DFT results

1. Al substituting for Hf in a TiN(001)/monoclinic HfO2(010)/TiN(001) stack carrying 3.7 extra O atoms per nm², 8.4 Å from the electrode's outer plane at interface 1, in the monoclinic HfO2, at a site bonded to 7 O, 9.4×10¹³ per cm²: r2SCAN (remark: one site in one model; not checked against measurements) formation energy at the Fermi level of the electrode, with fcc Al and hcp Hf as reservoirs 2.69 eV